{"compound": "gas-phase reaction Ru(thd)3 → Ru(thd)2 + thd", "system": "thd: 2,2,6,6-tetramethyl-3,5-heptanedionato", "method": "PBE0-D3(BJ)", "d_min(Ru-O) to the leaving ligand in the reactant [angstrom]": 1.986, "largest Ru-O separation between the centre and the leaving ligand in the reactant [angstrom]": 2.009, "total Mayer-Wiberg bond order to the leaving ligand": 0.90, "sum of Bader atomic charges over the leaving ligand in the reactant [e]": -0.57, "vertical electronic dissociation energy (unrelaxed fragments) [kJ mol⁻¹]": 506}